Relaxed structures from a DFT study of these cases:
- an O vacancy with added Cl near the interface of HfO2/SiO2 on Si(001)
- an O vacancy near the interface of HfO2/SiO2 on Si(001)

They can include metastable forms and reference structures, such as a clean host or a free molecule. Learned potentials proposed many of the starting structures, and made any amorphous part.

A periodic cell (ClH4Hf33O129Si122, charge +1), relaxed in HSE06:
289
Lattice="10.8885 0 0 0 10.8885 0 1.0762 -0.3654 37.9438" pbc="T T T"
O 2.87 2.719 0.175
O 8.334 8.11 0.233
Si 4.045 3.846 0.289
Si 9.476 9.263 0.266
Si 1.606 1.725 0.421
Si 2.019 7.051 0.368
Si 4.12 9.389 0.428
Si 7.213 6.971 0.5
Si 7.522 1.797 0.573
Si 9.19 3.572 0.622
Si 0.258 8.144 1.541
Si 2.84 0.05 1.621
Si 8.497 0.015 1.711
Si 5.686 2.778 1.658
Si 3.039 5.46 1.712
Si 5.647 8.191 1.749
Si 8.317 5.382 1.804
Si 0.114 2.757 1.857
Si 4.286 1.375 2.977
Si 9.801 6.791 2.993
Si 1.543 9.525 2.998
Si 7.051 9.57 3.045
Si 1.576 4.155 3.064
Si 4.354 6.795 3.124
Si 9.796 1.286 3.192
Si 6.937 4.099 3.161
Si 5.646 0.023 4.378
Si 2.943 2.737 4.37
Si 8.363 2.7 4.432
Si 0.229 5.485 4.432
Si 2.927 8.182 4.379
Si 8.422 8.164 4.363
Si 5.654 5.461 4.533
Si 0.271 10.829 4.49
Si 1.622 1.367 5.777
Si 6.997 1.357 5.775
Si 4.263 4.074 5.801
Si 9.749 4.085 5.762
Si 1.584 6.839 5.774
Si 7.073 6.833 5.791
Si 4.302 9.536 5.752
Si 9.752 9.492 5.794
Si 2.969 0.012 7.143
Si 8.379 -0.005 7.107
Si 0.228 2.722 7.117
Si 5.651 2.72 7.131
Si 8.407 5.445 7.144
Si 2.921 5.466 7.129
Si 5.679 8.186 7.123
Si 0.227 8.152 7.157
Si 4.329 1.366 8.515
Si 9.736 1.359 8.467
Si 1.571 4.104 8.482
Si 7.017 4.078 8.478
Si 4.312 6.806 8.477
Si 9.759 6.796 8.519
Si 1.596 9.524 8.487
Si 7.044 9.54 8.49
Si 11.083 -0.025 9.811
Si 8.364 2.711 9.837
Si 2.966 2.771 9.821
Si 5.662 5.436 9.838
Si 2.979 8.178 9.848
Si 5.71 0.01 9.859
Si 11.101 5.428 9.872
Si 8.392 8.174 9.856
Si 1.581 1.369 11.069
Si 4.33 4.096 11.246
Si 9.696 4.072 11.204
Si 1.594 6.814 11.18
Si 7.009 6.808 11.188
Si 4.38 9.528 11.21
Si 9.733 9.533 11.242
Si 7.043 1.359 11.259
Si 2.99 0.083 12.405
Si 11.075 2.634 12.432
Si 11.144 8.174 12.549
Si 5.678 2.712 12.63
Si 2.956 5.497 12.559
Si 8.335 5.471 12.566
Si 5.731 8.151 12.627
Si 8.368 -0.022 12.654
Si 1.546 4.026 13.694
Si 1.704 9.586 13.742
Si 4.301 1.308 13.939
Si 9.812 1.297 13.938
Si 9.785 6.79 13.901
Si 7.04 4.082 14.002
Si 4.231 6.915 13.995
Si 7.048 9.515 14.113
Si 2.628 2.509 15.068
Si 10.961 5.156 15.072
Si 0.593 0.142 15.175
Si 8.745 2.938 15.197
Si 5.603 5.522 15.24
Si 3.332 8.772 15.214
Si 5.144 10.395 15.231
Si 8.527 8.087 15.417
O 1.577 1.372 15.57
O 9.842 4.077 15.648
H 0.85 5.789 16.155
Cl 6.972 6.865 16.337
O 2.981 3.326 16.419
O 8.162 2.182 16.513
H 5.431 -0.088 16.635
O 11.299 10.216 16.586
O 4.93 5.211 16.674
O 2.594 8.648 16.692
O 9.171 8.278 16.908
Si 1.398 9.35 17.564
O 6.394 3.486 17.851
O 10.028 5.97 17.946
Si 7.816 2.719 18.006
Si 2.501 3.366 17.966
O 0.991 3.983 18.063
Si 5.22 4.554 18.139
Si 9.908 7.564 18.208
O 11.38 8.211 18.264
O 2.595 1.883 18.549
O 9.141 3.554 18.453
Si 10.441 4.54 18.634
O 3.739 4.167 18.674
O 2.064 10.246 18.718
O 7.449 1.511 18.973
O 5.896 5.522 19.241
Si 2.061 0.75 19.552
O 9.067 7.82 19.584
O 11.423 1.196 19.884
O 6.619 10.097 19.971
O 10.659 4.784 20.194
Si 7.499 0.554 20.267
O 9.09 0.255 20.451
Si 6.349 5.206 20.782
O 2.931 0.632 20.889
Si 10.356 1.026 21.062
O 7.789 4.55 21.056
Si 9.19 8.023 21.204
Hf 5.957 8.831 21.318
O 5.243 4.193 21.425
O 6.351 6.691 21.444
O 7.042 1.228 21.645
O 10.352 8.97 21.61
O 3.219 5.793 21.668
Hf 9.678 4.479 21.829
O 4.11 8.261 21.837
O 10.014 2.434 21.863
O 9.284 6.596 22.021
O 7.837 8.585 22.006
O 2.833 3.18 22.188
Si 3.86 4.407 22.201
O 1.525 7.728 22.167
O 10.999 0.298 22.355
Si 2.991 7.225 22.368
O 5.372 10.302 22.591
Hf 3.131 1.07 22.812
O 11.251 4.823 23.138
Hf 0.676 9.263 23.146
Hf 7.561 6.672 23.3
O 2.57 9.987 23.291
Hf 6.557 0.88 23.545
O 4.881 1.985 23.593
O 1.559 1.846 23.722
O 6.452 5.055 23.81
O 3.819 4.649 23.85
O 8.833 4.897 23.916
Hf 10.415 1.572 23.963
O 8.386 2.024 23.993
O 3.338 7.258 24.039
O 5.862 7.654 23.998
Hf 4.417 9.236 24.143
Hf 1.824 3.86 24.178
Hf 10.406 6.057 24.727
O 11.435 7.857 24.672
O 10.623 10.645 24.746
O 8.706 7.461 24.763
O 6.203 10.185 24.903
Hf 7.477 3.646 25.009
Hf 5.028 5.962 24.981
O 3.697 0.366 25.063
O 10.986 3.1 25.262
O 1.36 5.516 25.445
O 6.565 1.711 25.536
Hf 4.526 2.227 25.73
O 2.698 3.035 25.888
O 5.569 4.047 25.915
Hf 2.139 7.344 26.015
O 3.695 8.804 26.035
O 6.679 6.304 26.318
O 3.739 6.057 26.501
O 8.595 9.792 26.519
O 9.766 6.021 26.597
Hf 6.811 -0.222 26.767
Hf 8.288 7.608 26.776
Hf 10.511 10.454 26.8
O 1.445 0.801 26.861
O 7.97 3.784 26.902
O 1.269 9.149 26.876
Hf 3.003 10.498 26.923
O 9.917 1.484 27.046
Hf 0.922 2.738 27.166
O 4.682 0.915 27.349
O 6.499 8.843 27.566
Hf 6.497 4.947 27.89
O 9.965 7.956 28.014
O 1.926 6.923 28.065
O 7.25 1.165 28.187
O 10.371 3.944 28.202
O 2.232 3.807 28.32
Hf 8.858 2.528 28.382
O 4.901 3.692 28.445
Hf 3.364 5.492 28.49
O 8.009 6.205 28.537
Hf 9.941 5.886 28.747
O 5.205 6.416 28.842
O 2.759 9.742 28.878
O 10.608 10.35 28.875
Hf 11.708 8.535 28.98
Hf 5.587 1.905 29.207
O 0.911 1.893 29.361
O 7.286 3.497 29.409
Hf 5.764 8.353 29.397
O 5.396 10.504 29.647
O 3.722 1.531 29.901
O 11.051 6.961 30.111
Hf 2.347 2.993 30.206
O 9.255 1.896 30.267
O 2.892 5.125 30.374
O 7.37 8.232 30.386
Hf 3.603 10.388 30.527
Hf 10.883 0.509 30.587
O 9.535 4.668 30.766
O 4.41 8.505 30.9
O 0.895 9.38 30.885
O 5.848 2.514 31.246
Hf 7.92 3.264 31.402
O 1.935 0.87 31.608
O 1.061 3.711 31.666
Si 10.58 4.516 31.977
Si 7.71 8.431 31.95
O 3.508 3.409 32.065
O 7.071 4.941 32.102
Hf 11.157 7.885 32.143
O 9.17 7.872 32.206
O 9.875 0.12 32.28
O 2.4 7.234 32.261
O 7.462 9.976 32.327
Si 4.823 2.615 32.515
Hf 2.516 5.209 32.46
O 7.815 1.732 32.64
O 11.242 5.835 32.617
O 3.206 9.86 32.699
O 6.509 7.611 32.771
Si 8.408 0.271 32.93
O 4.242 1.137 32.88
Si 2.734 0.492 32.995
O 4.734 5.975 32.958
Hf 4.058 7.975 32.964
O 9.785 3.609 33.096
Si 6.381 5.962 33.109
O 5.425 3.315 33.858
O 11.187 8.721 33.942
O 1.919 0.795 34.319
O 2.439 5.228 34.421
O 7.189 5.859 34.523
O 8.267 0.084 34.553
Si 9.993 3.448 34.751
O 3.42 7.643 34.823
O 11.514 2.892 35.109
O 8.804 2.515 35.277
O 9.632 4.915 35.311
O 9.265 7.467 35.268
O 3.489 2.532 35.355
Si 5.112 2.793 35.383
Si 2.451 6.477 35.44
Si 10.758 8.142 35.373
O 6.208 1.579 35.529
Si 1.958 1.956 35.458
Si 8.486 6.067 35.488
Si 7.819 1.254 35.567
O 11.836 7 35.748
O 5.437 3.791 36.635
O 10.804 9.221 36.621
O 1.875 1.258 36.921
O 2.882 5.908 36.905
O 7.864 6.005 36.989
O 8.156 0.797 37.072
H 10.75 3.633 37.239
H 5.847 9.598 37.166
O 4.111 7.894 37.907

A periodic cell (ClH4Hf33O129Si122, charge +1), relaxed in HSE06:
289
Lattice="10.8885 0 0 0 10.8885 0 1.0762 -0.3654 37.9438" pbc="T T T"
O 2.853 2.729 0.183
O 8.313 8.121 0.233
Si 4.035 3.848 0.285
Si 9.464 9.265 0.257
Si 1.593 1.728 0.42
Si 2.005 7.053 0.365
Si 4.1 9.397 0.422
Si 7.199 6.974 0.491
Si 7.51 1.798 0.57
Si 9.174 3.577 0.615
Si 0.241 8.146 1.538
Si 2.824 0.056 1.623
Si 8.485 0.019 1.71
Si 5.673 2.781 1.656
Si 3.029 5.466 1.711
Si 5.628 8.198 1.738
Si 8.302 5.387 1.798
Si 0.097 2.764 1.851
Si 4.267 1.383 2.976
Si 9.779 6.798 2.99
Si 1.522 9.532 2.996
Si 7.028 9.578 3.038
Si 1.556 4.165 3.059
Si 4.337 6.81 3.122
Si 9.777 1.299 3.188
Si 6.92 4.109 3.157
Si 5.624 0.032 4.377
Si 2.92 2.747 4.366
Si 8.344 2.712 4.432
Si 0.206 5.494 4.43
Si 2.905 8.193 4.382
Si 8.393 8.169 4.357
Si 5.639 5.476 4.528
Si 0.249 10.842 4.486
Si 1.596 1.382 5.777
Si 6.971 1.373 5.772
Si 4.243 4.089 5.787
Si 9.725 4.101 5.766
Si 1.558 6.847 5.775
Si 7.048 6.846 5.801
Si 9.72 9.505 5.777
Si 4.275 9.555 5.757
Si 8.349 0.001 7.097
Si 0.205 2.738 7.122
Si 5.627 2.744 7.124
Si 2.901 5.469 7.123
Si 5.645 8.2 7.131
Si 11.08 8.172 7.142
Si 2.941 0.036 7.153
Si 8.383 5.456 7.157
Si 4.303 1.405 8.515
Si 9.7 1.37 8.453
Si 1.557 4.112 8.489
Si 6.981 4.094 8.489
Si 4.27 6.817 8.478
Si 9.738 6.824 8.519
Si 1.553 9.54 8.477
Si 7.008 9.568 8.493
Si 11.043 -0.009 9.81
Si 8.326 2.702 9.831
Si 5.625 5.465 9.848
Si 2.917 8.189 9.839
Si 5.673 0.052 9.858
Si 2.957 2.797 9.861
Si 11.106 5.466 9.859
Si 8.343 8.182 9.854
Si 1.538 1.375 11.08
Si 9.684 4.098 11.121
Si 1.579 6.835 11.231
Si 6.958 6.838 11.204
Si 4.333 9.533 11.158
Si 9.662 9.579 11.232
Si 6.997 1.377 11.291
Si 4.299 4.159 11.295
Si 2.982 0.053 12.43
Si 11.06 2.714 12.389
Si 8.332 5.452 12.487
Si 11.003 8.126 12.565
Si 5.654 8.224 12.613
Si 8.291 -0.043 12.697
Si 5.659 2.772 12.661
Si 2.971 5.583 12.671
Si 1.362 9.771 13.59
Si 1.501 4.095 13.704
Si 9.722 1.418 13.828
Si 4.255 1.35 13.928
Si 9.595 6.802 13.932
Si 7.018 4.203 13.986
Si 4.288 7.033 14.12
Si 6.971 9.457 14.166
Si 2.591 2.558 15.042
Si 10.895 5.23 15.055
Si 11.308 0.326 15.159
Si 8.699 3.026 15.175
Si 6.097 5.984 15.293
Si 5.202 10.572 15.296
Si 7.954 7.63 15.452
O 1.532 1.428 15.572
O 9.832 4.11 15.655
Si 3.749 8.734 15.859
H 0.789 5.888 16.12
O 2.184 8.949 16.328
O 3.062 3.356 16.362
O 8.181 2.204 16.473
O 10.94 10.432 16.532
H 5.647 0.263 16.591
O 5.464 5.476 16.703
O 8.609 7.83 16.964
Si 1.071 9.51 17.422
Cl 4.697 8.215 17.633
Si 2.64 3.432 17.927
O 6.518 3.493 17.932
Si 7.914 2.683 18.006
O 10.065 5.899 18
O 11.042 8.324 18.005
O 1.123 4.032 18.057
Si 5.437 4.673 18.1
Si 9.672 7.457 18.157
O 2.706 1.951 18.549
O 9.284 3.446 18.453
O 3.905 4.287 18.505
O 1.844 10.339 18.564
Si 10.543 4.484 18.655
O 7.54 1.437 18.925
O 6.036 5.561 19.3
Si 2.051 0.803 19.475
O 9.003 7.733 19.622
O 0.567 1.335 19.87
O 6.714 10.049 19.967
Si 7.576 0.516 20.245
O 10.743 4.705 20.221
O 9.171 0.242 20.451
O 2.921 0.558 20.799
Si 6.421 5.168 20.827
Si 10.421 1.04 21.056
O 7.853 4.497 21.096
Si 9.207 7.977 21.224
Hf 6.017 8.778 21.29
O 5.292 4.151 21.419
O 6.407 6.641 21.516
O 7.096 1.201 21.614
O 10.381 8.93 21.587
O 3.264 5.747 21.66
Hf 9.737 4.457 21.848
O 10.055 2.408 21.91
O 4.175 8.211 21.859
O 7.872 8.552 22.046
O 2.871 3.132 22.131
O 9.328 6.563 22.06
O 1.581 7.699 22.133
Si 3.9 4.356 22.183
O 11.097 0.275 22.312
Si 3.039 7.178 22.362
O 5.437 10.243 22.559
Hf 3.14 1.028 22.731
Hf 0.723 9.224 23.113
O 11.303 4.807 23.152
Hf 7.596 6.635 23.343
O 2.619 9.955 23.253
Hf 6.595 0.839 23.508
O 4.892 1.908 23.544
O 1.615 1.818 23.712
O 3.856 4.579 23.837
O 6.49 5.001 23.82
O 8.877 4.861 23.945
Hf 10.462 1.534 23.953
O 8.428 1.97 23.998
O 3.369 7.201 24.033
O 5.896 7.602 24.048
Hf 4.461 9.193 24.124
Hf 1.861 3.825 24.183
O 11.489 7.819 24.648
Hf 10.445 6.029 24.739
O 10.664 10.599 24.72
O 8.755 7.439 24.788
O 6.237 10.151 24.88
Hf 7.513 3.596 25.014
Hf 5.056 5.904 24.986
O 3.724 0.313 25.062
O 11.023 3.053 25.254
O 6.582 1.673 25.504
O 1.393 5.474 25.462
Hf 4.544 2.173 25.686
O 2.727 3.001 25.894
O 5.595 3.995 25.922
Hf 2.176 7.309 26.011
O 3.723 8.766 26.018
O 6.715 6.259 26.321
O 3.772 6.018 26.505
O 8.626 9.762 26.513
O 9.805 5.989 26.611
Hf 6.844 -0.252 26.745
Hf 8.317 7.575 26.788
Hf 10.545 10.421 26.784
O 1.472 0.766 26.853
O 7.996 3.745 26.907
O 1.296 9.112 26.867
Hf 3.034 10.463 26.908
O 9.943 1.449 27.036
Hf 0.952 2.703 27.166
O 4.701 0.9 27.338
O 6.523 8.82 27.558
Hf 6.524 4.914 27.896
O 9.988 7.926 28.021
O 1.96 6.896 28.064
O 7.268 1.135 28.169
O 10.396 3.904 28.202
O 2.253 3.779 28.323
Hf 8.884 2.487 28.376
O 4.921 3.685 28.472
Hf 3.396 5.461 28.495
O 8.038 6.168 28.545
Hf 9.971 5.849 28.749
O 5.232 6.398 28.843
O 2.787 9.709 28.871
O 10.638 10.321 28.861
Hf 0.848 8.503 28.972
Hf 5.603 1.877 29.195
O 0.933 1.861 29.357
O 7.31 3.457 29.406
Hf 5.781 8.336 29.39
O 5.412 10.484 29.643
O 3.74 1.506 29.899
O 11.08 6.93 30.111
Hf 2.365 2.966 30.206
O 9.275 1.859 30.265
O 2.905 5.102 30.377
O 7.39 8.219 30.377
Hf 3.617 10.365 30.521
Hf 10.902 0.477 30.578
O 9.555 4.637 30.764
O 4.431 8.485 30.9
O 0.918 9.353 30.878
O 5.867 2.483 31.244
Hf 7.938 3.233 31.395
O 1.953 0.845 31.605
O 1.078 3.682 31.669
Si 7.729 8.405 31.942
Si 10.598 4.49 31.976
O 3.526 3.385 32.062
O 7.086 4.911 32.096
Hf 11.175 7.858 32.134
O 9.188 7.841 32.196
O 9.895 0.09 32.278
O 2.416 7.21 32.26
O 7.482 9.947 32.333
Si 4.841 2.589 32.511
Hf 2.534 5.185 32.458
O 7.836 1.705 32.639
O 11.258 5.809 32.616
O 3.221 9.837 32.7
O 6.527 7.582 32.758
Si 8.429 0.244 32.929
O 4.257 1.116 32.887
Si 2.75 0.469 32.994
O 4.747 5.95 32.953
Hf 4.074 7.953 32.957
O 9.798 3.589 33.096
Si 6.395 5.935 33.098
O 5.437 3.296 33.855
O 11.198 8.702 33.934
O 1.931 0.777 34.316
O 2.451 5.211 34.423
O 7.2 5.836 34.515
O 8.283 0.067 34.555
Si 10.001 3.433 34.749
O 3.435 7.625 34.821
O 11.522 2.877 35.109
O 8.812 2.5 35.279
O 9.64 4.899 35.313
O 9.274 7.451 35.263
O 3.497 2.514 35.356
Si 5.12 2.777 35.378
Si 2.461 6.464 35.435
Si 10.767 8.129 35.364
O 6.216 1.564 35.528
Si 1.965 1.94 35.452
Si 8.493 6.051 35.481
Si 7.827 1.239 35.562
O 11.847 6.992 35.748
O 5.437 3.778 36.632
O 10.802 9.21 36.613
O 1.874 1.247 36.918
O 2.885 5.899 36.907
O 7.864 5.999 36.982
O 8.153 0.787 37.072
H 10.737 3.638 37.234
H 5.823 9.608 37.159
O 4.086 7.906 37.907

A periodic cell (ClH4Hf33O129Si122, net moment 1 μB), relaxed in HSE06:
289
Lattice="10.8885 0 0 0 10.8885 0 1.0762 -0.3654 37.9438" pbc="T T T"
O 2.854 2.735 0.162
O 8.314 8.126 0.212
Si 4.035 3.855 0.285
Si 9.464 9.271 0.257
Si 1.597 1.734 0.422
Si 2.006 7.061 0.37
Si 4.101 9.402 0.421
Si 7.2 6.982 0.492
Si 7.51 1.804 0.575
Si 9.176 3.582 0.616
Si 0.242 8.155 1.539
Si 2.828 0.062 1.62
Si 8.487 0.025 1.71
Si 5.673 2.789 1.656
Si 3.03 5.473 1.712
Si 5.631 8.206 1.738
Si 8.306 5.396 1.794
Si 0.102 2.772 1.85
Si 4.269 1.391 2.976
Si 9.781 6.806 2.99
Si 1.524 9.542 2.994
Si 7.031 9.584 3.04
Si 1.559 4.172 3.061
Si 4.34 6.816 3.123
Si 9.782 1.305 3.188
Si 6.924 4.118 3.154
Si 5.627 0.041 4.376
Si 8.348 2.721 4.429
Si 2.924 2.754 4.367
Si 0.21 5.503 4.43
Si 2.909 8.204 4.378
Si 8.398 8.177 4.359
Si 0.255 -0.038 4.487
Si 5.645 5.483 4.527
Si 1.602 1.39 5.781
Si 6.977 1.381 5.769
Si 4.248 4.098 5.787
Si 9.729 4.108 5.765
Si 1.562 6.861 5.77
Si 7.053 6.853 5.802
Si 9.727 9.512 5.779
Si 4.277 9.564 5.754
Si 8.356 0.012 7.093
Si 0.21 2.747 7.121
Si 5.632 2.751 7.122
Si 2.907 5.487 7.115
Si 5.649 8.212 7.127
Si 11.086 8.18 7.146
Si 2.947 0.042 7.156
Si 8.391 5.465 7.158
Si 4.311 1.414 8.517
Si 9.708 1.375 8.454
Si 1.565 4.133 8.476
Si 6.988 4.101 8.488
Si 4.276 6.831 8.477
Si 9.743 6.832 8.526
Si 1.557 9.549 8.485
Si 7.014 9.574 8.485
Si 11.046 0 9.815
Si 8.336 2.711 9.828
Si 2.956 2.818 9.841
Si 5.633 5.477 9.842
Si 2.925 8.196 9.845
Si 5.688 0.056 9.854
Si 11.119 5.475 9.862
Si 8.35 8.201 9.852
Si 1.561 1.392 11.058
Si 9.698 4.101 11.124
Si 1.576 6.849 11.244
Si 6.969 6.847 11.2
Si 4.338 9.555 11.159
Si 9.68 9.562 11.241
Si 7.017 1.379 11.289
Si 4.307 4.167 11.281
Si 2.956 0.072 12.392
Si 11.067 2.699 12.386
Si 8.355 5.469 12.482
Si 5.675 2.784 12.64
Si 5.652 8.225 12.606
Si 11.048 8.187 12.578
Si 8.312 -0.041 12.697
Si 2.981 5.586 12.664
Si 1.51 4.089 13.693
Si 1.611 9.616 13.713
Si 4.259 1.355 13.871
Si 9.785 1.364 13.855
Si 9.634 6.823 13.915
Si 7.057 4.188 13.968
Si 4.313 7.009 14.124
Si 6.967 9.458 14.159
Si 2.608 2.544 15.019
Si 10.901 5.226 15.04
Si 0.53 0.233 15.123
Si 8.737 2.996 15.148
Si 6.123 5.959 15.271
Si 5.165 10.569 15.252
Si 7.965 7.621 15.433
O 1.571 1.406 15.566
O 9.845 4.103 15.652
Si 3.729 8.713 15.816
H 0.792 5.87 16.119
O 3.071 3.345 16.35
H 5.591 0.269 16.549
O 8.182 2.209 16.462
O 2.255 8.788 16.545
O 11.031 10.381 16.529
O 5.492 5.44 16.689
O 8.608 7.82 16.963
Cl 4.911 8.265 17.529
Si 1.097 9.464 17.479
Si 2.647 3.424 17.906
Si 7.924 2.675 17.99
O 6.523 3.475 17.972
O 10.06 5.895 18.017
O 1.131 4.028 18.061
Si 5.442 4.661 18.087
O 11.01 8.333 18.089
Si 9.653 7.452 18.164
O 9.291 3.436 18.459
O 3.909 4.278 18.498
O 2.708 1.948 18.55
Si 10.548 4.476 18.645
O 1.827 10.329 18.634
O 7.571 1.422 18.914
O 6.026 5.554 19.3
Si 2.047 0.814 19.481
O 8.964 7.708 19.637
O 0.572 1.37 19.89
O 6.728 10.051 19.972
Si 7.585 0.521 20.24
O 10.741 4.691 20.221
O 9.175 0.244 20.477
O 2.921 0.583 20.814
Si 6.405 5.158 20.821
Si 10.426 1.049 21.064
O 7.839 4.5 21.115
Si 9.188 7.967 21.227
Hf 6.01 8.764 21.256
O 5.278 4.142 21.426
O 6.381 6.629 21.523
O 7.089 1.21 21.606
O 10.351 8.928 21.608
O 3.257 5.749 21.666
Hf 9.732 4.458 21.836
O 10.049 2.407 21.932
O 4.172 8.214 21.898
O 7.846 8.534 22.048
O 2.846 3.143 22.149
O 9.322 6.559 22.076
O 1.573 7.703 22.13
Si 3.888 4.355 22.187
O 11.108 0.279 22.317
Si 3.027 7.177 22.37
O 5.453 10.224 22.547
Hf 3.117 1.032 22.736
Hf 0.712 9.226 23.111
O 11.291 4.813 23.157
Hf 7.579 6.62 23.338
O 2.611 9.955 23.258
Hf 6.584 0.836 23.491
O 4.88 1.902 23.537
O 1.599 1.823 23.73
O 3.848 4.576 23.844
O 6.475 4.988 23.83
Hf 10.449 1.536 23.956
O 8.415 1.962 24.004
O 8.863 4.855 23.956
O 3.351 7.191 24.041
O 5.884 7.585 24.067
Hf 4.46 9.179 24.104
Hf 1.848 3.829 24.184
O 11.475 7.82 24.647
Hf 10.429 6.03 24.735
O 10.649 10.597 24.721
O 8.735 7.433 24.788
O 6.221 10.149 24.876
Hf 7.504 3.59 25.016
Hf 5.044 5.897 24.995
O 3.708 0.321 25.065
O 11.007 3.057 25.26
O 6.566 1.669 25.5
O 1.377 5.476 25.466
Hf 4.531 2.171 25.68
O 2.716 3.004 25.899
O 5.585 3.991 25.937
Hf 2.164 7.311 26.006
O 3.711 8.768 26.008
O 6.702 6.257 26.332
O 3.758 6.018 26.511
O 8.612 9.761 26.512
O 9.791 5.991 26.612
Hf 6.831 -0.249 26.735
Hf 8.303 7.573 26.785
Hf 10.532 10.419 26.782
O 1.459 0.765 26.854
O 7.986 3.743 26.911
O 1.285 9.113 26.866
Hf 3.025 10.463 26.898
O 9.931 1.446 27.036
Hf 0.943 2.704 27.164
O 4.69 0.902 27.338
O 6.505 8.826 27.556
Hf 6.514 4.911 27.901
O 9.977 7.93 28.019
O 1.949 6.899 28.065
O 7.257 1.135 28.167
O 10.386 3.904 28.202
O 2.24 3.784 28.325
Hf 8.874 2.486 28.375
O 4.908 3.689 28.486
Hf 3.386 5.465 28.497
O 8.029 6.166 28.55
Hf 9.962 5.85 28.746
O 5.222 6.402 28.847
O 2.78 9.71 28.867
O 10.628 10.323 28.863
Hf 0.838 8.504 28.97
Hf 5.593 1.875 29.196
O 0.925 1.863 29.359
O 7.301 3.455 29.407
Hf 5.769 8.34 29.388
O 5.401 10.49 29.648
O 3.728 1.507 29.898
O 11.07 6.932 30.108
Hf 2.357 2.97 30.205
O 9.268 1.859 30.264
O 2.893 5.106 30.38
O 7.38 8.226 30.372
Hf 3.603 10.366 30.52
Hf 10.894 0.479 30.578
O 9.548 4.636 30.762
O 4.419 8.487 30.898
O 0.914 9.354 30.877
O 5.859 2.483 31.244
Hf 7.93 3.234 31.395
O 1.945 0.844 31.606
O 1.07 3.681 31.671
Si 7.722 8.407 31.938
Si 10.59 4.49 31.976
O 3.519 3.387 32.061
O 7.078 4.913 32.092
Hf 11.169 7.86 32.134
O 9.18 7.843 32.187
O 9.888 0.09 32.277
O 2.408 7.211 32.259
O 7.476 9.948 32.333
Si 4.834 2.591 32.511
Hf 2.525 5.185 32.461
O 7.829 1.705 32.635
O 11.251 5.81 32.614
O 3.213 9.838 32.7
O 6.52 7.584 32.753
Si 8.423 0.245 32.931
O 4.249 1.116 32.883
Si 2.742 0.47 32.995
O 4.741 5.952 32.951
Hf 4.066 7.954 32.958
O 9.789 3.591 33.095
Si 6.389 5.937 33.097
O 5.433 3.298 33.852
O 11.189 8.707 33.929
O 1.924 0.78 34.315
O 2.448 5.216 34.423
O 7.196 5.84 34.511
O 8.275 0.07 34.555
Si 9.995 3.436 34.751
O 3.428 7.629 34.817
O 11.517 2.879 35.101
O 3.492 2.519 35.343
O 8.803 2.503 35.271
O 9.634 4.904 35.306
O 9.268 7.455 35.252
Si 5.115 2.782 35.38
Si 2.455 6.468 35.439
Si 10.759 8.135 35.363
O 6.209 1.566 35.523
Si 1.961 1.943 35.454
Si 8.488 6.057 35.482
Si 7.821 1.242 35.566
O 11.839 6.994 35.734
O 5.436 3.786 36.625
O 10.801 9.217 36.606
O 1.873 1.251 36.916
O 2.878 5.908 36.907
O 7.86 6.006 36.979
O 8.152 0.793 37.072
H 10.73 3.635 37.228
H 5.821 9.61 37.154
O 4.09 7.908 37.897
